Calculated properties

- LiLaC2N4 [I4/mcm]: PBEsol, harmonic lowest optical phonon at Γ (negative if imaginary) by PBEsol 96 cm⁻¹, highest phonon at Γ without the LO shift by PBEsol 2050 cm⁻¹, lowest phonon among the waves that double the cell (negative if imaginary) by PBEsol -21 cm⁻¹, most imaginary phonon (negative, or 0 if there is none) by PBEsol -21 cm⁻¹, top of the phonon spectrum by PBEsol 2204 cm⁻¹
- BeLi3H5 [P-43m]: PBEsol, harmonic lowest optical phonon at Γ (negative if imaginary) by PBEsol 224 cm⁻¹, highest phonon at Γ without the LO shift by PBEsol 1796 cm⁻¹, lowest phonon among the waves that double the cell (negative if imaginary) by PBEsol -119 cm⁻¹, most imaginary phonon (negative, or 0 if there is none) by PBEsol -119 cm⁻¹, top of the phonon spectrum by PBEsol 1826 cm⁻¹
- BeP2O6 [C2]: PBEsol, harmonic lowest optical phonon at Γ (negative if imaginary) by PBEsol 127 cm⁻¹, highest phonon at Γ without the LO shift by PBEsol 1306 cm⁻¹, lowest phonon among the waves that double the cell (negative if imaginary) by PBEsol 38 cm⁻¹, most imaginary phonon (negative, or 0 if there is none) by PBEsol 0 cm⁻¹, top of the phonon spectrum by PBEsol 1324 cm⁻¹, mean phonon frequency by PBEsol 571 cm⁻¹
- Ra2AcTaO6 [C2/m]: PBEsol, harmonic lowest optical phonon at Γ (negative if imaginary) by PBEsol 56 cm⁻¹, highest phonon at Γ without the LO shift by PBEsol 761 cm⁻¹, lowest phonon among the waves that double the cell (negative if imaginary) by PBEsol 21 cm⁻¹, most imaginary phonon (negative, or 0 if there is none) by PBEsol 0 cm⁻¹, top of the phonon spectrum by PBEsol 762 cm⁻¹, mean phonon frequency by PBEsol 243 cm⁻¹